Calculated properties

ScRh₄In₃ [R3̄m] was studied in MACE-MPA-0 (machine-learned potential) (remark: without LO-TO splitting), where its top optical phonon equals 206 cm-1.
CdSnO₃ [R32] was studied in SevenNet-l3i5 (machine-learned potential), where its lowest optical phonon at the zone centre (negative if imaginary) equals 69.46 cm⁻¹.
ordered Ta₀.₅Nb₀.₅Pd₃ [P6̄m2] (+2% biaxial strain in the (11-20) plane) was studied in HSE06, where its calculated band gap equals 0.00 eV.
Ca4ZnCu5Ga2 [Amm2] was studied in r²SCAN+D3(BJ), where its density of states within about 0.4 eV of the Fermi level equals 0.410 states/eV per atom.
MgRh4ZnGa2 [I-4m2] was studied in r2SCAN, where its energy of formation equals -0.70 eV/atom.
Cs5AuO2S [P4/mmm] was studied in PBEsol, where its lowest optical phonon at the zone centre (negative if imaginary) equals 16.75 cm⁻¹, its mean electronic relative permittivity equals 3.640, its onset of strong absorption (10 per μm) equals 2.580 eV, its reflectance at 589 nm equals 14.83 %, its refractive index at 589 nm equals 2.251 and its extinction coefficient at 589 nm equals 0.060.
Within PBEsol, ZrScRu7 [Cm] is found to have a volume of 15.5 Å³/atom.
Hf₂Mn₃Ir [R3̄m] (spins 120° order) was studied in LDA, where its net moment equals 0.00 μB/atom.
C₁₀H₄Br₂N₄S₄ [P2₁/c] (at 3 GPa) was studied in LDA, where its calculated smallest direct gap equals 1.191 eV.
Within r2SCAN, EuNiSi₃ [I4mm] is found to have a net moment of 1.33 μB/atom.
Within SCAN, Si₃Ge₄ [C2/m] is found to have a hole mass (harmonic mean over directions) of 0.149 m_e.
Within PBE0, Ba₂TlO₃F [P4/nmm] is found to have a calculated smallest direct gap of 3.436 eV.
Mn₃Fe₇Co₂Pd₂ [P4mm] was studied in PBEsol (remark: doubtful: the cells may be in different spin or electronic states, so their differences needn't come from the stated change), where its density equals 9.373 g/cm³, its mean distance to the nearest neighbour equals 2.459 Å, its lattice constant a equals 2.523 Å and its lattice constant c equals 24.68 Å.
Within HSE06, Mn₂BiSb₃ [Fmm2] (remark: doubtful: it includes the strain energy of another functional's geometry) is found to have an energy of formation of 0.02 eV/atom.
Within rVV10, C4H4Br2 [P-1] is found to have a volume of 14.1 Å³/atom.
LaFe₄Al₈ [I4/mmm] (-2.25% biaxial strain in the (001) plane, other dimensions held) was studied in r²SCAN+rVV10, where its net moment equals 0.53 μB/atom.
Within LDA, Rb₃SbSeTe₃ [R3m] is found to have a calculated smallest direct gap of 0.472 eV.
GeC [P3m1] (at 6 GPa) was studied in r2SCAN, where its volume equals 11.6 Å³/atom.
ScBi₃Ru₂O₉ [C2/m] (at 5 GPa) was studied in HSE06, where its density of states within about 0.4 eV of the Fermi level equals 0.068 states/eV per atom, its spin polarisation near the Fermi level equals -64.33 % and its largest spin moment on one atom equals 0.704 μB.
In₂O₃ [C2/m] was studied in r2SCAN, where its shortest distance from In to its first shell of neighbours equals 2.085 Å and its longest distance from In to its first shell of neighbours equals 2.472 Å.
Within r²SCAN+D3(BJ), C14H10N2 [P21/c] is found to have a shortest distance from C to its first shell of neighbours of 1.080 Å and a longest distance from C to its first shell of neighbours of 1.435 Å.
Within HISS, FeIr2Rh [I-4m2] is found to have a calculated band gap of 0.00 eV.
Within r²SCAN+rVV10, MoS₃ [Pnma] is found to have a calculated smallest direct gap of 1.318 eV.
Within HSEsol, Sn₃Zr₂SSe₉ [P3m1] (+3% uniaxial strain along [11-20]) is found to have a calculated smallest direct gap of 1.529 eV.